DFT results

Task: estimate the vdW-DF result for ordered Zr$_{0.5}$Ti$_{0.5}$Te$_2$ [No. 10].
Answer: density of electronic states g(E) within roughly 0.4 eV on either side of the Fermi level 0.447 states/eV per atom

Q: What does HSE06 give for neutral antisite Mo on the W sublattice (site 2 of 2) in ordered W$_{0.75}$Mo$_{0.25}$Si$_2$ [No. 123] (48-atom supercell)?
A: The density of electronic states g(E) within roughly 0.4 eV on either side of the Fermi level is 0.067 states/eV per atom.

Task: estimate the vdW-DF3-opt1 result for N incorporated on the C sublattice (site 3 of 4) in Si$_2$C [No. 8] (dopant: N, 25%).
Answer: density of electronic states g(E) within roughly 0.4 eV on either side of the Fermi level 0.134 states/eV per atom

Task: estimate the r2SCAN result for a neutral In-on-Te antisite in In7Te [Fm-3m] (32-atom cell).
Answer: density of electronic states g(E) within roughly 0.4 eV on either side of the Fermi level 0.421 states/eV per atom

Q: What does LDA (VWN) give for GaCuPt$_2$ [No. 123]?
A: The density of electronic states g(E) within roughly 0.4 eV on either side of the Fermi level is 0.231 states/eV per atom.

Task: estimate the r²SCAN+rVV10 result for Sn$_2$ZnCu$_3$O$_6$ [No. 99] (remark: doubtful: two programs disagree under rev-vdW-DF2).
Answer: density of electronic states g(E) within roughly 0.4 eV on either side of the Fermi level 0.337 states/eV per atom

Q: What does LDA give for a neutral Co monovacancy in CoZrMg [No. 63] (36-atom supercell)?
A: The density of electronic states g(E) within roughly 0.4 eV on either side of the Fermi level is 0.734 states/eV per atom.

Q: What does r²SCAN+D3(BJ) give for Cd incorporated on the Ag sublattice in AgPd$_2$Ca$_2$ [No. 12] (1 of 6 replaced)?
A: The density of electronic states g(E) within roughly 0.4 eV on either side of the Fermi level is 0.339 states/eV per atom.

Q: What does r2SCAN give for Cd substituting for Ni (4-fold site) in CuCo3Ni2S8 [R3m] (1 in 4)?
A: The density of electronic states g(E) within roughly 0.4 eV on either side of the Fermi level is 0.368 states/eV per atom.

Task: estimate the r²SCAN+SOC result for an ultrathin sheet of TaS$_2$.
Answer: density of electronic states g(E) within roughly 0.4 eV on either side of the Fermi level 0.453 states/eV per atom

Q: What does PBEsol give for a substitutional Au dopant in hexagonal close-packed Ni (1 of 36 replaced)?
A: The density of electronic states g(E) within roughly 0.4 eV on either side of the Fermi level is 1.621 states/eV per atom, the spin polarisation near the Fermi level is -70.98 % and the maximum local spin moment is 0.690 Bohr magnetons.

Q: What does AM05 give for neutral antisite Co on the Ir sublattice in CoIrSc$_2$ [No. 225] (32-atom supercell)?
A: The density of electronic states g(E) within roughly 0.4 eV on either side of the Fermi level is 0.467 states/eV per atom, the spin polarisation near the Fermi level is 8.11 %, the M$_{tot}$ per cell is 2.128 Bohr magnetons and the maximum local spin moment is 0.442 Bohr magnetons.